Calculated properties

4H-SiC, substitutional vanadium on the silicon site adjacent to substitutional fluorine on the carbon site, 4H polytype, charge +2, spin 1, on the hexagonal site of C and the quasi-cubic site of Si, about C1 symmetry, nucleus: V with 3 C at 1.99 to 2.03 Å and 1 F at 2.06 Å, part of the defect and with the most spin
functional: DFT-HSE06
remark: transition-metal guests' couplings missed their lab check; the orbital term is left out, and may be large
⁵¹V isotropic HFCC: -80.7 MHz
axial anisotropy (A∥ − A_iso)/2 of the ⁵¹V hyperfine tensor: 13.9 MHz

Ge-I, vanadium interstitial, at the measured lattice, charge +2, spin 3/2, about Td symmetry, nucleus: V with 10 Ge at 2.58 to 2.86 Å, part of the defect and with the most spin
functional: r²SCAN on HSE06 geometries
remark: transition-metal guests' couplings missed their lab check; the orbital term is left out, and may be large
⁵¹V isotropic HFCC: -19.5 MHz
axial anisotropy (A∥ − A_iso)/2 of the ⁵¹V hyperfine tensor: 0.00 MHz